At the r2SCAN+rVV10 level, the reaction O-H* + AsH3 → O-AsH2* + H2 on methylated a-SiO₂ representing SiOCH, with surface densities of 2.8 nm⁻² for Si-CH₃ and 1.4 nm⁻² for OH (supercell area of 1.45 nm²) (remark: one patch of a glass that a learned potential made; the slab may have a lower form) shows a Bader net atomic charge of the reacting O at the saddle point of -1.42 e and a Bader net atomic charge of the reacting As at the saddle point of 1.03 e. At the r2SCAN+rVV10 level, the reaction Hf(NMe2)4 → HfC8H24N4(H)* (in which the surface's O-H bond parts, with what it took from the surface in brackets; Hf(NMe2)4 = tetrakis(dimethylamido)hafnium) at a full inhibitor layer of trimethoxy(phenyl)silane (bound by SiPh(OMe)3 + H* → SiC8H11O2* + CH4O; 2.5 per nm²) on amorphous HfO₂ with 6.7×10¹⁴ OH/cm² (supercell area of 1.19 nm²) (remark: a surface atom is drawn up, over an unknown barrier; an unconfirmed saddle; one patch of a glass that a learned potential made) shows a Bader net atomic charge of the reacting O at the saddle point of -1.44 e, a Bader net atomic charge of the reacting H at the saddle point of 0.56 e and a Bader net atomic charge of the reacting N at the saddle point of -1.21 e. According to r2SCAN+rVV10, the reaction OH* + EtSH → SEt* + H2O (surface group's replacement) on α-Al₂O₃(0001), hydroxylated, 15.3 bridging OH groups/nm² (surface supercell of 1.37 nm²) has a Bader net atomic charge on the reacting O atom, transition state of -1.33 e, a Bader net atomic charge on the reacting S atom, transition state of -0.70 e and a Bader net atomic charge on the reacting H atom, transition state of 0.58 e. According to r2SCAN+rVV10, the reaction O-H* + Ru(tmm)(CO)3 → O-Ru(CO)3(tmm·H)* (Ru(tmm)(CO)3 = tricarbonyl(trimethylenemethane)ruthenium) at a full inhibitor layer of butanethiol (bound by BuSH + OH* → C4H9S* + H2O; 3.1 per nm²), less one molecule per cell, on amorphous Ta₂O₅ with 4.7×10¹⁴ OH/cm² (supercell area of 1.27 nm²) (remark: an unconfirmed saddle; one patch of a glass that a learned potential made; the slab has a lower form) has a Bader net atomic charge of the reacting O at the saddle point of -1.24 e, a Bader net atomic charge of the reacting H at the saddle point of 0.36 e, a Bader net atomic charge of the reacting Ru at the saddle point of 0.94 e and a Bader net atomic charge of the reacting C at the saddle point of -0.28 e. At the r2SCAN+rVV10 level, the reaction O-H* + HfCp2Me2 → O-Hf(C5H5)2Me* + CH4 (HfCp2Me2 = bis(cyclopentadienyl)dimethylhafnium) on amorphous TiO₂ with 4.1×10¹⁴ OH/cm² (supercell area of 1.46 nm²) (remark: one patch of a glass that a learned potential made) shows a Bader net atomic charge of the reacting O at the saddle point of -1.08 e, a Bader net atomic charge of the reacting H at the saddle point of 0.44 e, a Bader net atomic charge of the reacting Hf at the saddle point of 2.18 e and a Bader net atomic charge of the reacting C at the saddle point of -0.46 e.